Simulation summary

Ba2CuMgFe2F14 [C2/c]
functional: r²SCAN+U
formation energy: -3.19 eV per atom

Hf6MnCo5 [Cmmm]
functional: r2SCAN
volume: 15.8 Å³ per atom

YPSe4 [P2_1/c]
functional: r²SCAN+rVV10
mean Bader charge (Y): 1.96 e
mean Bader charge (P): 0.51 e
mean Bader charge (Se): -0.62 e

NbFeRuGa [F-43m]
functional: r2SCAN
distance to the next valence band of its spin: 0.00 eV

C6H15F4NS [P-1]
functional: HSE06
calculated least direct gap: 5.29 eV
calculated band gap with spin-orbit coupling: 5.25 eV

C11H16Cl3N3OV [P2_1]
functional: HSE06
sizes of the largest moments within atomic spheres (V): 0.70 μB
sizes of the largest moments within atomic spheres (O): 0.12 μB

VPt9Zn2 [P4/mmm]
functional: r2SCAN
mean Bader basin volume (V): 8.9 Å³
mean Bader basin volume (Pt): 16.5 Å³
mean Bader basin volume (Zn): 9.8 Å³

Mg2TiGeN4 [Pmn2_1]
functional: r2SCAN
distance to the next valence band: 0.00 eV

Sr2PbTiO6 [P2_1/c]
functional: r²SCAN shifted to the HSE06 gap
refractive index at long wavelengths: 2.17
electronic permittivity: 4.73
refractive index at 589 nm: 2.26
birefringence at long wavelengths: 0.009
birefringence at 589 nm: 0.010
Abbe number: 17

BaSrMgP2 [Cmc2_1]
functional: r²SCAN+rVV10
mean electron effective mass: 0.40 electron masses

Sm2OSeF2 [P6_3/m]
functional: r2SCAN
formation energy: -3.73 eV per atom

Fe2Rh4ZnGa [P4/mmm]
functional: r2SCAN
magnetisation: 0.99 T
spin polarisation at Fermi level: 44 %

SrP2 [P2_1/c]
functional: r2SCAN
mean Bader basin volume (Sr): 19.5 Å³
mean Bader basin volume (P): 27.0 Å³

RhPt2Zn6 [C2/m]
functional: r2SCAN
remark: metallic, and in good metals electrons carry most of the heat
bulk over shear modulus: 2.67
longitudinal sound speed: 4.33 km/s
transverse sound speed: 2.17 km/s
mean sound speed: 2.43 km/s
Debye temperature: 301 K
minimum lattice thermal conductivity: 0.83 W/(m K)

Tb4HfAl15 [R-3m]
functional: r2SCAN
electrons per atom (filled shells, Tb 5d): 2.8
band centre from the Fermi level (filled shells, Tb 5d): -2.58 eV
electrons per atom (filled shells, Hf 5d): 3.3
band centre from the Fermi level (filled shells, Hf 5d): -2.53 eV
electrons per atom (filled shells, Al 3p): 2.0
band centre from the Fermi level (filled shells, Al 3p): -3.45 eV

SrCrSeO6 [C2]
functional: r2SCAN
Curie Weiss temperature: -36 K

Ba2CeBe2As4 [C2/m]
functional: r²SCAN+rVV10
hole mass (along c): 0.63 m_e
hole mass (along b): 0.85 m_e
hole mass (normal to the bc plane): 2.3 m_e

Cu6TiTaS8 [P-4m2]
functional: r2SCAN
field gradient Vzz (Ti): -0.04 ×10²¹ V/m²
field gradient's asymmetry (Ti): 0.00
quadrupole coupling size (Ti): 0.250 MHz
highest NQR line (Ti): 0.054 MHz
field gradient Vzz (Ta): 0.24 ×10²¹ V/m²
field gradient's asymmetry (Ta): 0.00

Ba2CrH7 [C2/c]
functional: r2SCAN
nearest neighbours (Cr–H): 1.72 Å
nearest neighbours (Ba–H): 2.64 Å

Zr3CoN [Cmcm]
functional: r2SCAN
states at the Fermi level: 0.43 per eV per atom

La6Ge2Te3S [C2/m]
functional: HSE06
calculated band gap: 0.00 eV

BiMo2O7(O3) [P2_1/m]
functional: r²SCAN+rVV10
electron mass within layers: 15 m_e
electron density of states mass: 11 m_e
effective density of conduction states at 300 K: 8.7e+20 per cm³
distance to the next conduction band of its spin: 0.00 eV
distance to the conduction bottom of the other spin: 0.43 eV
hole mass: 22 m_e

Hf2TiIr3 [Immm]
functional: r2SCAN
shear modulus: 89.7 GPa
Young's modulus: 237 GPa
Poisson ratio: 0.32
density: 16.1 g/cm³
hydrostatic bulk modulus: 221 GPa
universal anisotropy index: 0.52

Mn6CoRu [Cmmm]
functional: r2SCAN
elastic constant (C44): 74.5 GPa
elastic constant (C55): 126 GPa
elastic constant (C66): 123 GPa